Simulation summary

## Zr2RuAl3 (P6_3/mmc), (10-11) face, terminated by a half-occupied layer of Ru, with 2 Al beneath
r2SCAN meta-GGA results
Δz of surface Ru (positive away from the slab center): -0.51 angstrom

## LaNi3In6 (Pmmn), (010) face, Ni-terminated, with a half-occupied layer of In, a half-occupied layer of In and LaNiIn2 beneath
r2SCAN meta-GGA results
Δz of surface Ni (positive away from the slab center): -2.59 angstrom

## Y5Ge4 (Cmce), (001) surface, ending in 2 Y over Ge
r2SCAN meta-GGA results
Δz of surface Y (positive away from the slab center): -0.23 angstrom

## GeSiS3 (P2_1/c), (010) face, S-terminated, with Ge beneath
r2SCAN+rVV10 results
Δz of surface S (positive away from the slab center): -0.06 angstrom

## La5O2NS4 (C2/m), (201) face, S-terminated, with O beneath
r2SCAN meta-GGA results
Δz of surface S (positive away from the slab center): -0.20 angstrom

## NaAuS4O14 (P21/c), (010) surface, ending in O over O, S and 2 O
r2SCAN meta-GGA results
Δz of surface O (positive away from the slab center): 0.12 angstrom

## TlSn2Br5 (I4/mcm), (101) face, terminated by a half-occupied layer of Br, with Br and Sn beneath
r2SCAN+rVV10 results
Δz of surface Br (positive away from the slab center): 0.08 angstrom

## Y3Cu4Ge4 (Immm), (100) face, Y3Cu4Ge4-terminated, with Y3Cu4Ge4 beneath
r2SCAN meta-GGA results
Δz of surface Y (positive away from the slab center): -0.03 angstrom
Δz of surface Ge (positive away from the slab center): 0.10 angstrom
Δz of surface Cu (positive away from the slab center): -0.18 angstrom